First-principles data

Task: estimate the LDA result for TaCu3Al2 intermetallic (P4/mmm, tetragonal).
Answer: formation energy -0.16 eV/atom

Task: estimate the r2SCAN result for TaTi3Si2Ge2 (Pm, monoclinic).
Answer: phonon-limited resistivity at 300 K 35.4 μΩ cm